## the gas-phase protolysis SiBr4 + H2O2 → SiBr3OOH + HBr
transition-state theory with Eckart tunneling on PW6B95-D3(BJ)//ωB97X-D3(BJ) results
remark: the same calculation in ωB97M-V missed its lab check on rates
log10 rate constant (cm3 molecule-1 s-1, 100 °C, high-P limit): -26.9
log10 rate constant (cm3 molecule-1 s-1, 200 °C, high-P limit): -24.2
log10 rate constant (cm3 molecule-1 s-1, 300 °C, high-P limit): -22.3
log10 rate constant (cm3 molecule-1 s-1, 400 °C, high-P limit): -21.0

## addition WOCl₄(g) + HF(g) → W(OH)Cl₄F(g)
transition-state theory with Eckart tunneling on PBE0-D3(BJ)//ωB97X-D3(BJ) results
remark: not checked against measurements; may be far slower at low pressure
log10 rate constant (cm3 molecule-1 s-1, 100 °C, high-P limit): -23.3
log10 rate constant (cm3 molecule-1 s-1, 200 °C, high-P limit): -21.2
log10 rate constant (cm3 molecule-1 s-1, 300 °C, high-P limit): -19.8
log10 rate constant (cm3 molecule-1 s-1, 400 °C, high-P limit): -18.8

## the gas-phase protolysis RhF6 + H2O2 → Rh(OOH)F5 + HF
transition-state theory with Eckart tunneling on PW6B95-D3(BJ)//ωB97X-D3(BJ) results
remark: the same calculation in ωB97M-V missed its lab check on rates; in ωB97M-V at 300 °C it's limited by collisions, so only an upper bound; part of the path wasn't followed, so the barrier may be higher; needs a change of spin, so may be far slower; overstated, as the saddle lies below the reactants
common logarithm of the quartet-path rate coefficient (cm³ molec⁻¹ s⁻¹) in the high-pressure limit (HPL) at 100 °C: -9.4
common logarithm of the quartet-path rate coefficient (cm³ molec⁻¹ s⁻¹) in the high-pressure limit (HPL) at 200 °C: -9.3
common logarithm of the quartet-path rate coefficient (cm³ molec⁻¹ s⁻¹) in the high-pressure limit (HPL) at 300 °C: -9.3
common logarithm of the quartet-path rate coefficient (cm³ molec⁻¹ s⁻¹) in the high-pressure limit (HPL) at 400 °C: -9.3

## ligand-exchange pathway from WHCl₅ + BH₃ to WH₂Cl₄ + BH₂Cl in the gas phase
transition-state theory with Eckart tunneling on ωB97M-V//ωB97X-D3(BJ) (ωB97X-V for some structures) results
remark: not checked against measurements; in ωB97M-V at 300 °C it's limited by collisions, so only an upper bound; overstated, as the saddle lies below the reactants; another path may be far faster
log10 rate constant (cm3 molecule-1 s-1, 100 °C, high-P limit): -9.2
log10 rate constant (cm3 molecule-1 s-1, 200 °C, high-P limit): -9.2
log10 rate constant (cm3 molecule-1 s-1, 300 °C, high-P limit): -9.2
log10 rate constant (cm3 molecule-1 s-1, 400 °C, high-P limit): -9.3

## ligand-exchange pathway from WH₃(O)Cl + SiH₄ to WH₄(O) + SiH₃Cl in the gas phase
transition-state theory with Eckart tunneling on CCSD(T)//ωB97X-D3(BJ) results
remark: not checked against measurements; its basis overbinds saddles with such heavy atoms, so the barrier is probably too low
log10 rate constant (cm3 molecule-1 s-1, 100 °C, high-P limit): -24.7
log10 rate constant (cm3 molecule-1 s-1, 200 °C, high-P limit): -22.1
log10 rate constant (cm3 molecule-1 s-1, 300 °C, high-P limit): -20.6
log10 rate constant (cm3 molecule-1 s-1, 400 °C, high-P limit): -19.5

## protolytic cleavage of a ligand from AlF₃ by CH₃C(O)OH yielding Al(CH₃C(O)O)F₂ and HF in the gas phase
transition-state theory with Eckart tunneling on PBE0-D3(BJ)//ωB97X-D3(BJ) results
remark: the same calculation in ωB97M-V missed its lab check on rates; in ωB97M-V at 300 °C it's limited by collisions, so only an upper bound; overstated, as the saddle lies below the reactants; the pair may be trapped as a complex
log10 rate constant (cm3 molecule-1 s-1, 100 °C, high-P limit): -9.4
log10 rate constant (cm3 molecule-1 s-1, 200 °C, high-P limit): -9.4
log10 rate constant (cm3 molecule-1 s-1, 300 °C, high-P limit): -9.7
log10 rate constant (cm3 molecule-1 s-1, 400 °C, high-P limit): -10.1

## protolytic elimination of HCl from HfCl₄ + HBr to form HfBrCl₃ in the gas phase
transition-state theory with Eckart tunneling on ωB97M-V//ωB97X-D3(BJ) results
remark: this method missed its lab check on rates
log10 rate constant (cm3 molecule-1 s-1, 100 °C, high-P limit): -17.0
log10 rate constant (cm3 molecule-1 s-1, 200 °C, high-P limit): -16.1
log10 rate constant (cm3 molecule-1 s-1, 300 °C, high-P limit): -15.4
log10 rate constant (cm3 molecule-1 s-1, 400 °C, high-P limit): -15.0

## protolytic elimination of HBr from SiBr₃F + HF to form SiBr₂F₂ in the gas phase
transition-state theory with Eckart tunneling on ωB97M-V//ωB97X-D3(BJ) results
remark: this method missed its lab check on rates
log10 rate constant (cm3 molecule-1 s-1, 100 °C, high-P limit): -28.5
log10 rate constant (cm3 molecule-1 s-1, 200 °C, high-P limit): -25.2
log10 rate constant (cm3 molecule-1 s-1, 300 °C, high-P limit): -23.1
log10 rate constant (cm3 molecule-1 s-1, 400 °C, high-P limit): -21.6

## O-transfer channel of the gas-phase Co(CH₂CHCH₂)(CO)₂ + N₂O reaction leading to CoO(CH₂CHCH₂)(CO)₂ + N₂
transition-state theory with Eckart tunneling on r2SCAN-D4//ωB97X-D3(BJ) results
remark: the same calculation in ωB97M-V missed its lab check on rates; needs a change of spin, so may be far slower; another path, which needs no crossing of spins, may set the rate; a far lower saddle may exist
common logarithm of the limiting high-pressure second-order rate constant in cm³/(molecule·s) at 100 °C via the triplet pathway: -29.0
common logarithm of the limiting high-pressure second-order rate constant in cm³/(molecule·s) at 200 °C via the triplet pathway: -25.5
common logarithm of the limiting high-pressure second-order rate constant in cm³/(molecule·s) at 300 °C via the triplet pathway: -23.2
common logarithm of the limiting high-pressure second-order rate constant in cm³/(molecule·s) at 400 °C via the triplet pathway: -21.5

## ligand-exchange pathway from YCl₃ + SiH₂Cl₂ to YHCl₂ + SiHCl₃ in the gas phase
transition-state theory with Eckart tunneling on ωB97M-V//ωB97X-D3(BJ) results
remark: not checked against measurements; in ωB97M-V at 300 °C it's limited by the products' separation, so only an upper bound
log10 rate constant (cm3 molecule-1 s-1, 100 °C, high-P limit): -27.8
log10 rate constant (cm3 molecule-1 s-1, 200 °C, high-P limit): -23.7
log10 rate constant (cm3 molecule-1 s-1, 300 °C, high-P limit): -21.0
log10 rate constant (cm3 molecule-1 s-1, 400 °C, high-P limit): -19.2

## ligand-exchange pathway from Ta(CH₃)₃Cl₂ + Ga(CH₃)₃ to Ta(CH₃)₄Cl + Ga(CH₃)₂Cl in the gas phase
transition-state theory with Eckart tunneling on ωB97M-V//ωB97X-D3(BJ) results
remark: not checked against measurements; a lower saddle may exist
log10 rate constant (cm3 molecule-1 s-1, 100 °C, high-P limit): -17.2
log10 rate constant (cm3 molecule-1 s-1, 200 °C, high-P limit): -16.8
log10 rate constant (cm3 molecule-1 s-1, 300 °C, high-P limit): -16.5
log10 rate constant (cm3 molecule-1 s-1, 400 °C, high-P limit): -16.2

## gas-phase abstraction Cu(P(CH3)3)(acac) + Cl → Cu(CH3C(O)CHC(CH2)O)(P(CH3)3) + HCl, acac: acetylacetonate
transition-state theory with Eckart tunneling on ωB97M-V//ωB97X-D3(BJ) results
remark: not checked against measurements; overstated, as the saddle lies below the reactants; the pair may be trapped as a complex
log10 rate constant (cm3 molecule-1 s-1, 100 °C, high-P limit): -10.1
log10 rate constant (cm3 molecule-1 s-1, 200 °C, high-P limit): -10.4
log10 rate constant (cm3 molecule-1 s-1, 300 °C, high-P limit): -10.6
log10 rate constant (cm3 molecule-1 s-1, 400 °C, high-P limit): -10.8

## the gas-phase protolysis RhCl(CO)2 + CH3C(O)OH → Rh(CH3C(O)O)(CO)2 + HCl
transition-state theory with Eckart tunneling on r2SCAN-D4//ωB97X-D3(BJ) results
remark: the same calculation in ωB97M-V missed its lab check on rates; overstated, as the saddle lies below the reactants
log10 rate constant (cm3 molecule-1 s-1, 100 °C, high-P limit): -11.0
log10 rate constant (cm3 molecule-1 s-1, 200 °C, high-P limit): -11.9
log10 rate constant (cm3 molecule-1 s-1, 300 °C, high-P limit): -12.4
log10 rate constant (cm3 molecule-1 s-1, 400 °C, high-P limit): -12.8

## gas-phase reaction CoCp2 + Si(OCH3)(OSiH3)3 → Co(CH3O)Cp + Si(OSiH3)3(cyclo[CHCHCHCHCH]), second reactant: a molecular model of a methoxy group; surface modeled: silica
transition-state theory with Eckart tunneling on PBE0-D3(BJ)//ωB97X-D3(BJ) results
remark: not checked against measurements; another of the model's groups binds in the highest saddle, which may lie too low; needs a change of spin, so may be far slower; another path, which needs no crossing of spins, may set the rate
common logarithm of the quartet-path rate coefficient (cm³ molec⁻¹ s⁻¹) in the high-pressure limit (HPL) at 100 °C: -33.6
common logarithm of the quartet-path rate coefficient (cm³ molec⁻¹ s⁻¹) in the high-pressure limit (HPL) at 200 °C: -30.0
common logarithm of the quartet-path rate coefficient (cm³ molec⁻¹ s⁻¹) in the high-pressure limit (HPL) at 300 °C: -27.5
common logarithm of the quartet-path rate coefficient (cm³ molec⁻¹ s⁻¹) in the high-pressure limit (HPL) at 400 °C: -25.8

## gas-phase oxidative addition MoHCp(CO)2 + Si2H6 → MoH(SiH3)2Cp(CO)2
transition-state theory with Eckart tunneling on PW6B95-D3(BJ)//ωB97X-D3(BJ) results
remark: the same calculation in ωB97M-V missed its lab check on rates; overstated, as the saddle lies below the reactants; may be far slower at low pressure
log10 rate constant (cm3 molecule-1 s-1, 100 °C, high-P limit): -9.8
log10 rate constant (cm3 molecule-1 s-1, 200 °C, high-P limit): -10.7
log10 rate constant (cm3 molecule-1 s-1, 300 °C, high-P limit): -11.4
log10 rate constant (cm3 molecule-1 s-1, 400 °C, high-P limit): -11.9

## gas-phase protolytic ligand exchange Si(CH₃)₂(N(CH₃)₂)(NH₂) + NH₃ → Si(CH₃)(N(CH₃)₂)(NH₂)₂ + CH₄
transition-state theory with Eckart tunneling on CCSD(T)//ωB97X-D3(BJ) results
remark: the same calculation in ωB97M-V missed its lab check on rates
log10 rate constant (cm3 molecule-1 s-1, 100 °C, high-P limit): -42.7
log10 rate constant (cm3 molecule-1 s-1, 200 °C, high-P limit): -36.7
log10 rate constant (cm3 molecule-1 s-1, 300 °C, high-P limit): -32.8
log10 rate constant (cm3 molecule-1 s-1, 400 °C, high-P limit): -30.0

## homogeneous gas reaction in which MoI₄ oxidatively adds N₂H₄ to afford Mo(NH₂)₂I₄
transition-state theory with Eckart tunneling on PW6B95-D3(BJ)//ωB97X-D3(BJ) results
remark: the same calculation in ωB97M-V missed its lab check on rates; a lower saddle may exist; needs a change of spin, so may be far slower; may be far slower at low pressure; a path in another spin may be far faster
common logarithm of the limiting high-pressure second-order rate constant in cm³/(molecule·s) at 100 °C via the triplet pathway: -22.6
common logarithm of the limiting high-pressure second-order rate constant in cm³/(molecule·s) at 200 °C via the triplet pathway: -20.8
common logarithm of the limiting high-pressure second-order rate constant in cm³/(molecule·s) at 300 °C via the triplet pathway: -19.6
common logarithm of the limiting high-pressure second-order rate constant in cm³/(molecule·s) at 400 °C via the triplet pathway: -18.7

## gas-phase protolysis TiCp(OH)Cl2 + H2O → TiCp(OH)2Cl + HCl
transition-state theory with Eckart tunneling on ωB97M-V//ωB97X-D3(BJ) results
remark: this method missed its lab check on rates
log10 rate constant (cm3 molecule-1 s-1, 100 °C, high-P limit): -19.0
log10 rate constant (cm3 molecule-1 s-1, 200 °C, high-P limit): -18.0
log10 rate constant (cm3 molecule-1 s-1, 300 °C, high-P limit): -17.4
log10 rate constant (cm3 molecule-1 s-1, 400 °C, high-P limit): -16.9

## gas-phase addition Mo((CH3)3CN)2Cl2 + NH3 → Mo((CH3)3CNH)((CH3)3CN)(NH2)Cl2
transition-state theory with Eckart tunneling on PBE0-D3(BJ)//ωB97X-D3(BJ) results
remark: not checked against measurements; may be far slower at low pressure
log10 rate constant (cm3 molecule-1 s-1, 100 °C, high-P limit): -24.5
log10 rate constant (cm3 molecule-1 s-1, 200 °C, high-P limit): -22.5
log10 rate constant (cm3 molecule-1 s-1, 300 °C, high-P limit): -21.0
log10 rate constant (cm3 molecule-1 s-1, 400 °C, high-P limit): -19.9

## gas-phase reaction Al(CH3CH(CH3)O)(CH3)2 + SiCl(OSiH3)3 → Al(CH3)2Cl + Si(OSiH3)3(OCH(CH3)2), second reactant: a molecular model of a chloride; surface modeled: silica
transition-state theory with Eckart tunneling on PW6B95-D3(BJ)//ωB97X-D3(BJ) results
remark: not checked against measurements; overstated, as the saddle lies below the reactants
log10 rate constant (cm3 molecule-1 s-1, 100 °C, high-P limit): -14.1
log10 rate constant (cm3 molecule-1 s-1, 200 °C, high-P limit): -14.9
log10 rate constant (cm3 molecule-1 s-1, 300 °C, high-P limit): -15.3
log10 rate constant (cm3 molecule-1 s-1, 400 °C, high-P limit): -15.6

## gas-phase abstraction Ir(acac)(cod) + CH3 → Ir(cyclo[CH2CH2CHCHCH2CHCHCH])(acac) + CH4, acac: acetylacetonate, cod: 1,5-cyclooctadiene
transition-state theory with Eckart tunneling on ωB97M-V//ωB97X-D3(BJ) results
remark: not checked against measurements
log10 rate constant (cm3 molecule-1 s-1, 100 °C, high-P limit): -17.6
log10 rate constant (cm3 molecule-1 s-1, 200 °C, high-P limit): -16.7
log10 rate constant (cm3 molecule-1 s-1, 300 °C, high-P limit): -16.1
log10 rate constant (cm3 molecule-1 s-1, 400 °C, high-P limit): -15.6

## gas-phase insertion pathway from HfF₄ + SiF₂ to Hf(SiF₃)F₃
transition-state theory with Eckart tunneling on r2SCAN-D4//ωB97X-D3(BJ) results
remark: the same calculation in ωB97M-V missed its lab check on rates; a lower saddle may exist; part of the path wasn't followed, so the barrier may be higher; a far lower saddle may exist; overstated, as the saddle lies below the reactants; may be far slower at low pressure; another path may be far faster
log10 rate constant (cm3 molecule-1 s-1, 100 °C, high-P limit): -12.2
log10 rate constant (cm3 molecule-1 s-1, 200 °C, high-P limit): -12.5
log10 rate constant (cm3 molecule-1 s-1, 300 °C, high-P limit): -12.6
log10 rate constant (cm3 molecule-1 s-1, 400 °C, high-P limit): -12.7

## gas-phase ligand metathesis Zr(N(CH₃)₂)4 + BH₃ → ZrH(N(CH₃)₂)3 + BH₂N(CH₃)₂
transition-state theory with Eckart tunneling on PBE0-D3(BJ)//ωB97X-D3(BJ) results
remark: not checked against measurements; in ωB97M-V at 300 °C it's limited by collisions, so only an upper bound; a lower saddle may exist; overstated, as the saddle lies below the reactants; the pair may be trapped as a complex
log10 rate constant (cm3 molecule-1 s-1, 100 °C, high-P limit): -9.2
log10 rate constant (cm3 molecule-1 s-1, 200 °C, high-P limit): -9.2
log10 rate constant (cm3 molecule-1 s-1, 300 °C, high-P limit): -9.1
log10 rate constant (cm3 molecule-1 s-1, 400 °C, high-P limit): -9.1

## gas-phase reaction MoH2Cp2 + Si(NH2)(OSiH3)3 → MoH(NH2)Cp2 + SiH(OSiH3)3, second reactant: a molecular model of an amino group on oxide; surface modeled: silicon oxynitride
transition-state theory with Eckart tunneling on PBE0-D3(BJ)//ωB97X-D3(BJ) results
remark: not checked against measurements; part of the path wasn't followed, so the barrier may be higher
log10 rate constant (cm3 molecule-1 s-1, 100 °C, high-P limit): -43.0
log10 rate constant (cm3 molecule-1 s-1, 200 °C, high-P limit): -37.8
log10 rate constant (cm3 molecule-1 s-1, 300 °C, high-P limit): -34.3
log10 rate constant (cm3 molecule-1 s-1, 400 °C, high-P limit): -31.9

## protolytic elimination of HCl from Mo(OH)₃Cl₂ + H₂O to form Mo(OH)₄Cl in the gas phase
transition-state theory with Eckart tunneling on CCSD(T)//ωB97X-D3(BJ) results
remark: the same calculation in ωB97M-V missed its lab check on rates; its basis overbinds saddles with such heavy atoms, so the barrier is probably too low
log10 rate constant (cm3 molecule-1 s-1, 100 °C, high-P limit): -17.1
log10 rate constant (cm3 molecule-1 s-1, 200 °C, high-P limit): -16.4
log10 rate constant (cm3 molecule-1 s-1, 300 °C, high-P limit): -15.9
log10 rate constant (cm3 molecule-1 s-1, 400 °C, high-P limit): -15.6

## gas-phase abstraction Rh(EtCp)(chd) + OH → Rh(cyclo[CH2CHCHCHCHCH])(EtCp) + H2O, chd: 1,3-cyclohexadiene
transition-state theory with Eckart tunneling on ωB97M-V//ωB97X-D3(BJ) results
remark: not checked against measurements; in ωB97M-V at 300 °C it's limited by collisions, so only an upper bound; part of the path wasn't followed, so the barrier may be higher; overstated, as the saddle lies below the reactants
log10 rate constant (cm3 molecule-1 s-1, 100 °C, high-P limit): -9.3
log10 rate constant (cm3 molecule-1 s-1, 200 °C, high-P limit): -9.2
log10 rate constant (cm3 molecule-1 s-1, 300 °C, high-P limit): -9.2
log10 rate constant (cm3 molecule-1 s-1, 400 °C, high-P limit): -9.2

## protolytic elimination of HBr from MoBr₄ + H₂O₂ to form Mo(OOH)Br₃ in the gas phase
transition-state theory with Eckart tunneling on ωB97M-V//ωB97X-D3(BJ) results
remark: this method missed its lab check on rates
log10 rate constant (cm3 molecule-1 s-1, 100 °C, high-P limit): -15.9
log10 rate constant (cm3 molecule-1 s-1, 200 °C, high-P limit): -15.5
log10 rate constant (cm3 molecule-1 s-1, 300 °C, high-P limit): -15.2
log10 rate constant (cm3 molecule-1 s-1, 400 °C, high-P limit): -14.9

## ligand-exchange pathway from SnCl₄ + GeH₄ to SnHCl₃ + GeH₃Cl in the gas phase
transition-state theory with Eckart tunneling on PW6B95-D3(BJ)//ωB97X-D3(BJ) results
remark: not checked against measurements
log10 rate constant (cm3 molecule-1 s-1, 100 °C, high-P limit): -31.9
log10 rate constant (cm3 molecule-1 s-1, 200 °C, high-P limit): -27.8
log10 rate constant (cm3 molecule-1 s-1, 300 °C, high-P limit): -25.1
log10 rate constant (cm3 molecule-1 s-1, 400 °C, high-P limit): -23.2

## gas-phase abstraction Ti(CH3CH(CH3)O)4 + H → Ti(CH3CH(CH2)O)(CH3CH(CH3)O)3 + H2
transition-state theory with Eckart tunneling on r2SCAN-D4//ωB97X-D3(BJ) results
remark: not checked against measurements
log10 rate constant (cm3 molecule-1 s-1, 100 °C, high-P limit): -12.3
log10 rate constant (cm3 molecule-1 s-1, 200 °C, high-P limit): -12.0
log10 rate constant (cm3 molecule-1 s-1, 300 °C, high-P limit): -11.7
log10 rate constant (cm3 molecule-1 s-1, 400 °C, high-P limit): -11.5

## protolytic elimination of C₂H₆ from Ga(C₂H₅)₂Cl + HCl to form Ga(C₂H₅)Cl₂ in the gas phase
transition-state theory with Eckart tunneling on r2SCAN-D4//ωB97X-D3(BJ) results
remark: the same calculation in ωB97M-V missed its lab check on rates
log10 rate constant (cm3 molecule-1 s-1, 100 °C, high-P limit): -15.2
log10 rate constant (cm3 molecule-1 s-1, 200 °C, high-P limit): -14.8
log10 rate constant (cm3 molecule-1 s-1, 300 °C, high-P limit): -14.5
log10 rate constant (cm3 molecule-1 s-1, 400 °C, high-P limit): -14.3

## the gas-phase protolysis SnCl2 + HBr → SnBrCl + HCl
transition-state theory with Eckart tunneling on PW6B95-D3(BJ)//ωB97X-D3(BJ) results
remark: the same calculation in ωB97M-V missed its lab check on rates; overstated, as the saddle lies below the reactants
log10 rate constant (cm3 molecule-1 s-1, 100 °C, high-P limit): -11.1
log10 rate constant (cm3 molecule-1 s-1, 200 °C, high-P limit): -11.5
log10 rate constant (cm3 molecule-1 s-1, 300 °C, high-P limit): -11.7
log10 rate constant (cm3 molecule-1 s-1, 400 °C, high-P limit): -11.9

## gas-phase protolysis ScCp2Cl + HCl → ScCpCl2 + CpH
transition-state theory with Eckart tunneling on PBE0-D3(BJ)//ωB97X-D3(BJ) results
remark: the same calculation in ωB97M-V missed its lab check on rates
log10 rate constant (cm3 molecule-1 s-1, 100 °C, high-P limit): -13.8
log10 rate constant (cm3 molecule-1 s-1, 200 °C, high-P limit): -13.8
log10 rate constant (cm3 molecule-1 s-1, 300 °C, high-P limit): -13.7
log10 rate constant (cm3 molecule-1 s-1, 400 °C, high-P limit): -13.7